First-principles data

| Crystal | Space group | Functional | Remark | Result | experiment |
|---|---|---|---|---|---|
| RbMnBr3 | Pm-3m | r2SCAN meta-GGA | - | largest atom-resolved magnetic moment 4.44 μ_B; magnetization 0.00 T; FM stabilisation energy against the most favourable competing order -62 meV per magnetic atom | RbMnBr3 (CsNiCl3 type, P63/mmc): ordered moment 3.6 μB (for Mn, extrapolated to 0 K, neutron diffraction) |
| WOI3 | P42/mnm | r2SCAN+rVV10 | - | largest atom-resolved magnetic moment 0.37 μ_B; magnetization 0.00 T; FM stabilisation energy against the most favourable competing order -11 meV per magnetic atom | - |
| NaCo3H6 | C2/m | r2SCAN meta-GGA | the magnetic order is undecided | largest atom-resolved magnetic moment 1.22 μ_B; magnetization 0.51 T; magnitude of the spin polarization at the Fermi level 100 %; FM stabilisation energy against the most favourable competing order 1 meV per magnetic atom | - |
| HfZrFe4 | F-43m | r2SCAN meta-GGA | - | largest atom-resolved magnetic moment 2.49 μ_B; magnetization 0.96 T; magnitude of the spin polarization at the Fermi level 6 %; FM stabilisation energy against the most favourable competing order 161.9 meV per magnetic atom | - |
| KTiAs | P4/nmm | r2SCAN+rVV10 | the magnetic order is undecided | largest atom-resolved magnetic moment 1.33 μ_B; magnetization 0.30 T; magnitude of the spin polarization at the Fermi level 21 %; FM stabilisation energy against the most favourable competing order 0.0 meV per magnetic atom | - |
| Mn8CoGa | Pc | r2SCAN meta-GGA | - | largest atom-resolved magnetic moment 3.71 μ_B; magnetization 0.00 T; magnitude of the spin polarization at the Fermi level 0.0 %; FM stabilisation energy against the most favourable competing order -191 meV per magnetic atom | - |
| KFe4O7 | P312 | r2SCAN meta-GGA | - | largest atom-resolved magnetic moment 3.56 μ_B; magnetization 0.00 T; magnitude of the spin polarization at the Fermi level 0.0 %; FM stabilisation energy against the most favourable competing order -412 meV per magnetic atom | - |
| Ca3Gd2Nb5N10 | R-3m | r2SCAN meta-GGA | the magnetic order is undecided | largest atom-resolved magnetic moment 6.88 μ_B; magnetization 0.00 T; magnitude of the spin polarization at the Fermi level 0.0 %; FM stabilisation energy against the most favourable competing order -1 meV per magnetic atom | - |
| FeCl2F | Fddd | r2SCAN+U | - | largest atom-resolved magnetic moment 3.92 μ_B; magnetization 0.00 T; FM stabilisation energy against the most favourable competing order -12 meV per magnetic atom | - |
| MgFe2S4 | R3m | r2SCAN meta-GGA | - | largest atom-resolved magnetic moment 3.73 μ_B; magnetization 0.00 T; FM stabilisation energy against the most favourable competing order -270 meV per magnetic atom | - |
| NaFeBO3 | P63/m | r2SCAN+U | - | largest atom-resolved magnetic moment 3.31 μ_B; magnetization 0.00 T; FM stabilisation energy against the most favourable competing order -3 meV per magnetic atom | - |
| Li3Co2O5 | P-1 | r2SCAN+U | - | largest atom-resolved magnetic moment 0.97 μ_B; magnetization 0.15 T; FM stabilisation energy against the most favourable competing order 6 meV per magnetic atom | - |
| Cs5Ni2Cl9 | C2/m | r2SCAN+U | - | largest atom-resolved magnetic moment 1.66 μ_B; magnetization 0.00 T; FM stabilisation energy against the most favourable competing order -6 meV per magnetic atom | - |
| Gd3Ni3IrGa2 | Imma | r2SCAN meta-GGA | the magnetic order is undecided | largest atom-resolved magnetic moment 7.14 μ_B; magnetization 1.66 T; magnitude of the spin polarization at the Fermi level 6 %; FM stabilisation energy against the most favourable competing order 2 meV per magnetic atom | - |
| CeTl | Cmcm | r2SCAN meta-GGA | - | largest atom-resolved magnetic moment 1.13 μ_B; magnetization 0.00 T; magnitude of the spin polarization at the Fermi level 0.0 %; FM stabilisation energy against the most favourable competing order -1 meV per magnetic atom | - |
| CoRh2Ir2 | I4/mmm | r2SCAN meta-GGA | the magnetic order is undecided | largest atom-resolved magnetic moment 1.91 μ_B; magnetization 0.36 T; magnitude of the spin polarization at the Fermi level 0.0 %; FM stabilisation energy against the most favourable competing order 1 meV per magnetic atom | - |
| CrWO4 | Cmmm | r2SCAN+U | - | largest atom-resolved magnetic moment 2.47 μ_B; magnetization 0.73 T; FM stabilisation energy against the most favourable competing order 3 meV per magnetic atom | - |
| Ti3W5Cu6 | P4/mmm | DFT (PBE) | - | largest atom-resolved magnetic moment 0.60 μ_B; magnetization 0.06 T; magnitude of the spin polarization at the Fermi level 20 %; FM stabilisation energy against the most favourable competing order 0.0 meV per magnetic atom | - |
| K2V2O5 | Cc | r2SCAN+U | - | largest atom-resolved magnetic moment 0.72 μ_B; magnetization 0.16 T; FM stabilisation energy against the most favourable competing order 10 meV per magnetic atom | - |
| VOBr | I4/m | DFT (PBE) | - | largest atom-resolved magnetic moment 1.50 μ_B; magnetization 0.44 T; magnitude of the spin polarization at the Fermi level 100 %; FM stabilisation energy against the most favourable competing order 9 meV per magnetic atom | - |
| RhF7 | Fmm2 | r2SCAN meta-GGA | - | largest atom-resolved magnetic moment 0.86 μ_B; magnetization 0.00 T; FM stabilisation energy against the most favourable competing order -7 meV per magnetic atom | - |
| FeF3 | Cmmm | r2SCAN+U | - | largest atom-resolved magnetic moment 4.07 μ_B; magnetization 0.00 T; FM stabilisation energy against the most favourable competing order -118.7 meV per magnetic atom | FeF3 (R-3c): saturation magnetisation 0.004 T (300 K, weak net moment of antiferromagnet); FeF3 (pyrochlore, Fd-3m): ordered moment 3.32 μB (for Fe, neutron diffraction) |
| TiNbMo | P4/nmm | r2SCAN meta-GGA | - | largest atom-resolved magnetic moment 0.33 μ_B; magnetization 0.00 T; magnitude of the spin polarization at the Fermi level 0.0 %; FM stabilisation energy against the most favourable competing order -2 meV per magnetic atom | - |
| CrO(AsO4) | Cc | r2SCAN meta-GGA | - | largest atom-resolved magnetic moment 0.78 μ_B; magnetization 0.00 T; FM stabilisation energy against the most favourable competing order -1 meV per magnetic atom | - |